Simulation summary

Q: What does ωB97M-V/SMD//B3LYP-D4 give for the second transition state in the aqueous oxidation of the Si-Si bond of SiH2(OH)-SiH2PH2 (a cluster model of phosphorus-doped silicon) by peracetic acid (3 further explicit waters, etchant at 1 mol/L, multistep oxidation; at this point: Si-O forms, Si-Si breaks and O-O breaks)?
A: The Wiberg bond index of the Si–Si bond to the leaving group is 0.77, the q_IAO(central Si) is 0.99 e and the IAO charge on the leaving Si is 0.31 e.

Task: estimate the r2SCAN result for a nitrogen-on-oxygen substitution complexed with a scandium vacancy defect in cubic Sc2O3 (Ia-3) (charge +2, C1 symmetry, local vibrational mode: the 2nd highest of 3, an asymmetric O-N-O stretch) (remark: its lab check passed, but had no case like this).
Answer: harmonic wavenumber ν̃ 1227 1/cm, harmonic wavenumber after ¹⁴N → ¹⁵N isotopic substitution at the defect N atom 1202 1/cm and harmonic LVM frequency with one ¹⁶O located 1.27 Å from the defect N replaced by ¹⁸O 1207 1/cm

Q: What does optB88-vdW//rev-vdW-DF2 give for CH3O(ads) on TiN(100), mixed N–Ti termination (supercell area of 1.07 nm²) (remark: not checked against measurements)?
A: The Ē_f per adsorbate (θ = 0.9 nm⁻², zero of energy: CH4(g), H2O(g), H2(g)) is -0.19 eV, the Ē_f per adsorbate (θ = 1.9 nm⁻², zero of energy: CH4(g), H2O(g), H2(g)) is -0.22 eV, the Ē_f per adsorbate (θ = 3.7 nm⁻², zero of energy: CH4(g), H2O(g), H2(g)) is -0.26 eV, the Ē_f per adsorbate (θ = 5.6 nm⁻², zero of energy: CH4(g), H2O(g), H2(g)) is -0.27 eV, the Ē_f per adsorbate (θ = 6.5 nm⁻², zero of energy: CH4(g), H2O(g), H2(g)) is -0.27 eV and the Ē_f per adsorbate (θ = 8.4 nm⁻², zero of energy: CH4(g), H2O(g), H2(g)) is -0.21 eV.

Task: estimate the HSE06 result for an N vacancy in the near-interface region of a SiO2/Si3N4 heterostructure (a-Si3N4 side, 3.1 Å from interface 1, site with 3 Si nearest neighbors) (remark: one site in one model; this method missed its lab check).
Answer: +1/0 trap level above the valence band edge of amorphous Si3N4 1.90 eV, depth of the (+1/0) defect level below the conduction band edge of amorphous Si3N4 2.55 eV, +1/0 trap level above the valence band edge of amorphous SiO2 4.31 eV, depth of the (+1/0) defect level below the conduction band edge of amorphous SiO2 3.16 eV, 0/-1 trap level above the valence band edge of amorphous Si3N4 2.63 eV and depth of the (0/-1) defect level below the conduction band edge of amorphous Si3N4 1.82 eV

Q: What does HISS give for a cobalt-on-hafnium substitution in monoclinic HfO2 (spin magnetic moments of 2 and 3 μB in charge states +1 and 0, respectively, metastable in charge state 0) (remark: the same atoms are lower as another defect; the spin is unsure; a lower electronic state was found)?
A: The configuration coordinate displacement ΔQ for the +1/0 transition is 2.24 amu^½ Å and the maximum atomic displacement between charge states +1 and 0 is 0.23 Å.

Task: estimate the r²SCAN+rVV10//rev-vdW-DF2 result for CH3CHO adsorbed on the Co/Si termination of CoSi2(110) (remark: the same calculation in rev-vdW-DF2 missed its lab check on binding energies).
Answer: ΔG_ads (harmonic approximation, 200 °C, 10 Pa) -0.56 eV, ΔG_ads (harmonic approximation, 300 °C, 10 Pa) -0.28 eV and ΔG_ads (harmonic approximation, 400 °C, 10 Pa) -0.01 eV

Task: estimate the rev-vdW-DF2 result for an ordered monolayer of the phosphonic acid C10H6F17O3P (R-PO(OH)2 → RPO3H* + ½ H2, R = 1H,1H,2H,2H-perfluorodecyl) on Ag(111) (clean surface) (coverage 3.47 molecules nm⁻², 1 per surface cell) (remark: this kind of calculation missed its lab check).
Answer: SAM thickness (uncoated surface's top atom to molecules' top atom, H atoms excluded) 15.3 Å

Q: What does RPBE//rev-vdW-DF2 give for the bond scission of adsorbed CH3CH2CH2CH that gives CH3CH2CH2C* and H* on molybdenum (110)?
A: The reaction barrier measured from the adsorbed reactant is 0.17 eV.